First-principles data

We ran DFT-PBE on alpha-TeVO4 and found that its magnetic moment is 0.17 μB per atom. We ran DFT-PBE on Mn2FeCo (space group Pmmm) (+1.5% biaxial strain in the (001) plane, other dimensions held) and found that its magnetic moment is 1.67 μB per atom.